Simulation summary

Task: estimate the HSE06+D3(BJ) result for MoZr3S4Se2Te2 (space group P1) (remark: doubtful: it includes the strain energy of another functional's geometry).
Answer: Mo2S2SeTe–Zr2S2SeTe mixing energy (Cm endmembers as reference) 59.64 meV/atom